DFT results

Bi$_{2}$NiGeO$_{6}$ (R3) by r2SCAN+U → dE_g/dP 7.7 meV/GPa, calculated band-gap deformation potential dE_g/d ln V -0.89 eV, calculated dE_g^dir/d ln V -1.03 eV, slope of ln(magnetic moment) vs. ln(volume) -0.03, inverse volume compressibility 116 GPa
FeGa$_{2}$(PO$_{4}$)$_{3}$ (C2) by r2SCAN+U → dE_g/dP 17.6 meV/GPa, calculated band-gap deformation potential dE_g/d ln V -0.62 eV, calculated dE_g^dir/d ln V -0.63 eV, slope of ln(magnetic moment) vs. ln(volume) 0.01, inverse volume compressibility 35.0 GPa
Ba2Cu2FeF12 (P-1) by r2SCAN+U → dE_g/dP -2.4 meV/GPa, calculated band-gap deformation potential dE_g/d ln V 0.15 eV, calculated dE_g^dir/d ln V 0.14 eV, slope of ln(magnetic moment) vs. ln(volume) -0.01, inverse volume compressibility 63.8 GPa
titanium tantalum oxide TiTa$_{2}$O$_{6}$ (P4$_{2}$/mnm) by r2SCAN+U → dE_g/dP -8.3 meV/GPa, calculated band-gap deformation potential dE_g/d ln V 1.66 eV, calculated dE_g^dir/d ln V 1.51 eV, slope of ln(magnetic moment) vs. ln(volume) 0.74, inverse volume compressibility 199 GPa
GaCrVO6 (P42nm) by r2SCAN+U → dE_g/dP 2.2 meV/GPa, calculated band-gap deformation potential dE_g/d ln V -0.53 eV, calculated dE_g^dir/d ln V -0.81 eV, slope of ln(magnetic moment) vs. ln(volume) 1.13, inverse volume compressibility 234 GPa
manganese gallium aluminum sulfide MnGa$_{2}$AlS$_{6}$ (C2/c) by r²SCAN → dE_g/dP -6.3 meV/GPa, calculated band-gap deformation potential dE_g/d ln V 0.51 eV, calculated dE_g^dir/d ln V 0.97 eV, slope of ln(magnetic moment) vs. ln(volume) 0.47, inverse volume compressibility 80.2 GPa
AgBS2O8 (P4/ncc) by r²SCAN → dE_g/dP 27.5 meV/GPa, calculated band-gap deformation potential dE_g/d ln V -1.07 eV, calculated dE_g^dir/d ln V -1.20 eV, inverse volume compressibility 38.8 GPa
Y2TiMoO8 (I-4) by r²SCAN → dE_g/dP 7.8 meV/GPa, calculated band-gap deformation potential dE_g/d ln V -1.14 eV, calculated dE_g^dir/d ln V -1.75 eV, inverse volume compressibility 145 GPa
K$_{2}$CdSb(SH)S$_{3}$ (P$\bar{1}$) by r2SCAN+rVV10 → dE_g/dP -69.2 meV/GPa, calculated band-gap deformation potential dE_g/d ln V 1.57 eV, calculated dE_g^dir/d ln V 1.51 eV, inverse volume compressibility 22.8 GPa
Cs3CdH5 (I4/mcm) by r²SCAN → dE_g/dP -134 meV/GPa, calculated band-gap deformation potential dE_g/d ln V 1.71 eV, calculated dE_g^dir/d ln V 1.71 eV, inverse volume compressibility 12.8 GPa
MgF2 (Pa-3) by r²SCAN → dE_g/dP 68.2 meV/GPa, calculated band-gap deformation potential dE_g/d ln V -7.89 eV, calculated dE_g^dir/d ln V -7.89 eV, inverse volume compressibility 116 GPa; vs observed: bulk modulus = 123 GPa (PdF2 type)
rubidium titanium bromide Rb$_{3}$Ti$_{2}$Br$_{9}$ (Cmc2$_{1}$) by r2SCAN+U+rVV10 → dE_g/dP -77.5 meV/GPa, calculated band-gap deformation potential dE_g/d ln V 1.29 eV, calculated dE_g^dir/d ln V 1.23 eV, slope of ln(magnetic moment) vs. ln(volume) 0.08, inverse volume compressibility 16.6 GPa
Ba3P2O2S6 (P-3m1) by r2SCAN+rVV10 → dE_g/dP -47.4 meV/GPa, calculated band-gap deformation potential dE_g/d ln V 1.72 eV, calculated dE_g^dir/d ln V 1.72 eV, inverse volume compressibility 36.4 GPa
RbBe$_{2}$(BO$_{3}$)F$_{2}$ (R$\bar{3}$c) by r²SCAN → dE_g/dP 180 meV/GPa, calculated band-gap deformation potential dE_g/d ln V -6.11 eV, calculated dE_g^dir/d ln V -6.11 eV, inverse volume compressibility 33.9 GPa
CaS$_{2}$O$_{3}$·6H$_{2}$O (P$\bar{1}$) by r2SCAN+rVV10 → dE_g/dP 116 meV/GPa, calculated band-gap deformation potential dE_g/d ln V -3.91 eV, inverse volume compressibility 33.7 GPa
cesium sodium titanium fluoride Cs$_{2}$NaTiF$_{6}$ (C2/m) by r2SCAN+U → dE_g/dP 20.5 meV/GPa, calculated band-gap deformation potential dE_g/d ln V -0.77 eV, calculated dE_g^dir/d ln V -0.77 eV, slope of ln(magnetic moment) vs. ln(volume) 0.01, inverse volume compressibility 37.7 GPa